Sb7Te13 (space group P-3m1), element: Te by r²SCAN => mean screening shift of Te 3d5/2 0.04 eV
Sb6Te13 (space group P-3m1), element: Te by r²SCAN => mean screening shift of Te 3d5/2 0.15 eV